Simulation summary

* adsorbate-free (100) surface of Si0.5Ge0.5 with p(2×2)-ordered tilted dimers, surface Ge atom (bonded to 3 Si, and to Ta of the adsorbate; 0.4 Å below the adsorbate-free surface's top heavy atom) beside intact adsorbed TaCl5, adsorbed at a surface density of 0.82 × 10¹⁴ per cm²: r2SCAN+rVV10 (remark: one random arrangement of the alloy; partly dissociated, with a bond stretched by over 18%) shortest bond length Ge-Si 2.40 Å, longest bond length Ge-Si 2.42 Å, bond length Ge-Ta (to the adsorbate) 2.73 Å